According to r²SCAN, Ta replacing Zr in ZrNbO₄F in P222₁ (1-in-4 replacement) has a substitution energy of 3.60 eV.

According to r2SCAN+rVV10, Pb replacing Ru in B2 RuAl in Pm3̄m (1-in-16 replacement) has a substitution energy of 2.15 eV.

According to optB88-vdW, Mo substituting for V in VCo3 in Pm-3m (1 in 8) (remark: doubtful: it includes the strain energy of another functional's geometry) has a substitution energy of 0.66 eV.

At the r2SCAN+SOC level, Ge substituting for Al (next to 8 Ir) in Ir4PtAl5 in P4/mmm (1 in 20) (remark: doubtful: it includes the strain energy of another functional's geometry) shows a substitution energy of 2.47 eV.

According to MACE-MPA-0 (machine-learned potential), vanadium replacing Ti in L12 TiPd₃ in Pm3̄m (1-in-8 replacement) has a substitution energy of 1.58 eV.

At the r²SCAN level, W replacing Hf (site 1 of 2) in CaHf₄S₈ in R3̄m (1-in-8 replacement) (remark: doubtful) shows a substitution energy of 3.83 eV.

At the r²SCAN level, O replacing N (site 2 of 6) in Hf₆ZrCN₆ in Cm (1-in-18 replacement) shows a substitution energy of -1.00 eV.

At the GGA-PBEsol level, Al replacing Ga in Ba₂GaSn₆ in Fm3̄m (1-in-4 replacement) shows a substitution energy of 0.18 eV.

According to mBEEF, I replacing Se in ScSe in P6̄m2 (1-in-18 replacement) (remark: doubtful: it includes the strain energy of another functional's geometry) has a substitution energy of 1.85 eV.

At the r²SCAN level, Cu replacing Ni (site 2 of 2) in MgNi₂SbO₆ in R3 (1-in-8 replacement) (remark: doubtful) shows a substitution energy of 1.00 eV.

At the vdW-DF-C09 level, Pb replacing Sc in ScGa₂AlN₄ in Pm (1-in-4 replacement) (remark: doubtful: it includes the strain energy of another functional's geometry) shows a substitution energy of 6.44 eV.

According to r2SCAN+D3(BJ)-ATM, Mg substituting for Si in β-Sr2SiO4 in P21/c (1 in 4) has a substitution energy of 7.46 eV.

At the GGA-PBEsol level, C replacing N in SrTaNO₂ in I4cm (1-in-8 replacement) shows a substitution energy of 4.33 eV.

According to optB88-vdW, Hg replacing Ga (site 1 of 3) in Sr₂Au₃CuGa₄ in C222 (1-in-12 replacement) (remark: doubtful: it includes the strain energy of another functional's geometry) has a substitution energy of 0.56 eV.

According to HSE, Bi replacing Te (site 4 of 4) in NbMo₂ReTe₈ in Pmm2 (1-in-32 replacement) (remark: doubtful: it includes the strain energy of another functional's geometry) has a substitution energy of 1.85 eV.

According to GGA-PBEsol, Sb replacing Te (next to 3 In, 2 Pb and 1 Th) in ThIn₂PbTe₄ in P2/m (1-in-16 replacement) has a substitution energy of 1.00 eV.

At the SevenNet-l3i5 (machine-learned potential) level, Mg substituting for Ti (next to 12 Co, 2 Ta and 2 Ti) in Ti2TaMoCo8 in Pmm2 (1 in 4) shows a substitution energy of 1.27 eV.

At the HSE06+D3(BJ) level, P replacing S (site 2 of 2) in TiSn₄S₂Se₈ in P3m1 (1-in-6 replacement) (remark: doubtful: it includes the strain energy of another functional's geometry) shows a substitution energy of 2.27 eV.

At the r²SCAN level, Li substituting for Bi in Ba2BiTaO6 in C2/m (1 in 4) shows a substitution energy of -0.36 eV.

According to r²SCAN, Cd replacing Ag in SrAg₂Al₅ in Immm (1-in-8 replacement) has a substitution energy of 0.62 eV.

According to vdW-DF2, Rb replacing Cs in CsLiCdTe₂ in I4̄m2 (1-in-9 replacement) (remark: doubtful: it includes the strain energy of another functional's geometry) has a substitution energy of 0.19 eV.

At the r²SCAN level, Zr substituting for Nb (8-fold site) in Nb4Mo3Cr in P4/mmm (1 in 16) shows a substitution energy of 0.57 eV.

At the TM level, Hg replacing In in MgIn₂Ga₂ in P4/mbm (1-in-12 replacement) (remark: doubtful: it includes the strain energy of another functional's geometry) shows a substitution energy of 0.04 eV.

At the HSE level, Ag replacing Ni (next to 3 Al, 1 Cu, 3 Ni and 4 Ti) in Ti₂Ni₃CuAl₂ in P3m1 (1-in-12 replacement) shows a substitution energy of 1.65 eV.

According to r²SCAN, Ge replacing P in SrHfP₂O₈ in C2/m (1-in-6 replacement) has a substitution energy of 5.20 eV.

According to MS-B86bl, F substituting for N in MoN in Pm-3m (1 in 12) (remark: doubtful: it includes the strain energy of another functional's geometry) has a substitution energy of -2.14 eV.

According to PBEsol+D3(BJ), K replacing Ag in AgHg₂BSe₄ in I4̄ (1-in-4 replacement) (remark: doubtful: it includes the strain energy of another functional's geometry) has a substitution energy of -1.30 eV.

At the r2SCAN+rVV10 level, Ga substituting for Sn (site 1 of 2) in Ca2Sn3O8 in C2/m (1 in 6) (remark: doubtful: it includes the strain energy of another functional's geometry) shows a substitution energy of 1.88 eV.

At the DFT-LDA level, Lu substituting for Mn in Mn3Sn in P63/mmc (1 in 18) (remark: doubtful: it includes the strain energy of another functional's geometry) shows a substitution energy of 0.69 eV.

According to GGA-PBEsol, Ca replacing Ba in cubic BaF₂ (1-in-8 replacement) has a substitution energy of 0.40 eV.

According to PET-MAD-S 1.6 (machine-learned potential), Na replacing Ta in L12 TaCo₃ (1-in-8 replacement) has a substitution energy of 4.91 eV.

According to OFR2, Ir replacing Ru in L12 NbRu₃ in Pm3̄m (1-in-24 replacement) (remark: doubtful: it includes the strain energy of another functional's geometry) has a substitution energy of -0.80 eV.